Simulation summary

diamond(111), with one H on each top C atom, etch step (*C)3CH + HCl(g) → (*C)3CCl + H2(g) (HCl replacing H), 0.88 nm² cell; r²SCAN+rVV10 (remark: the saddle may be that of another motion); C-Cl distance at the transition state (a bond that the reaction forms): 3.96 Å; H-H distance at the transition state (a bond that the reaction forms): 0.77 Å; scissile Cl–H bond length in the transition structure: 2.30 Å; scissile C–H bond length in the transition structure: 2.56 Å; lower bound for the imaginary wavenumber at the transition state: 269 cm⁻¹